Simulation summary

- vacuum-separated ZrO2 (110) slab containing 8 cation planes and constructed from the non-centrosymmetric orthorhombic structure (space group Pca2_1), c as the polar axis, uptake of 1 NH3 per surface in a 37 Å² cell: PBEsol on r²SCAN+rVV10 geometries (remark: not checked against measurements; sensitive to the arrangement of H) absolute vacuum-level difference between the two surfaces 0.00 eV
- substrate-free Hf0.5Zr0.5O2 film 8 cation layers thick, cut parallel to the (011) plane of the monoclinic P21/c crystal, Hf and Zr on alternating planes, each surface covered with 4 H2O per 38 Å² cell: PBEsol on r²SCAN+rVV10 geometries (remark: not checked against measurements; some molecules are loosely bound and turn easily; sensitive to the arrangement of H) absolute vacuum-level difference between the two surfaces 0.05 eV
- freestanding (001)-oriented tetragonal HfO2 (P42/nmc) thin film with a thickness of 8 cation layers, hkl in the 3.6 × 3.6 × 5.2 Å cell setting, 2 H2O/25 Å² adsorbed on each face: PBEsol on r²SCAN+rVV10 geometries (remark: not checked against measurements; it may have no barrier to the lower form; sensitive to the arrangement of H; only metastable) absolute vacuum-level difference between the two surfaces 0.00 eV
- freestanding anatase (I41/amd) TiO2 (100) slab with 8 cation layers, double-sided adsorption, 7 H2O per side per (2×1) cell of 72 Å²: r²SCAN+rVV10 (remark: not checked against measurements; some molecules are loosely bound and turn easily; sensitive to the arrangement of H) absolute vacuum-level difference between the two surfaces 0.00 eV, change in ionization potential relative to the bare film (from the bulk VBM, averaged over both surfaces) -0.78 eV
- substrate-free film of 10 cation layers cut parallel to (11-20) from a wurtzite-type GaN crystal (P63mc), after adsorption of 4 H2O per 29 Å² on each of the two surfaces: LDA on r²SCAN+rVV10 geometries (remark: not checked against measurements; some molecules are loosely bound and turn easily; sensitive to the arrangement of H) absolute vacuum-level difference between the two surfaces 0.01 eV
- freestanding (101)-oriented rutile GeO2 (P42/mnm) film 6 cation layers thick, double-sided adsorption, 2 H2O per side per (2×1) cell of 46 Å²: r²SCAN on r²SCAN+rVV10 geometries (remark: not checked against measurements; sensitive to the arrangement of H) absolute vacuum-level difference between the two surfaces 0.00 eV
- substrate-free film of 6 cation layers cut parallel to (10-10) from a wurtzite-type ZnO crystal (P63mc), double-sided adsorption, 2 HCl per side per (2×1) cell of 34 Å²: PBEsol on r²SCAN+rVV10 geometries (remark: not checked against measurements; sensitive to the arrangement of H) absolute vacuum-level difference between the two surfaces 0.00 eV
- a free-standing (100) film of 6 cation layers cut from θ (C2/m) Al2O3, indexed on a 11.8 × 2.9 × 5.6 Å cell, 2×1 cell, with 1 NH3 taken up on each face per 33 Å² cell: r²SCAN on r²SCAN+rVV10 geometries (remark: not checked against measurements; sensitive to the arrangement of H) absolute vacuum-level difference between the two surfaces 0.00 eV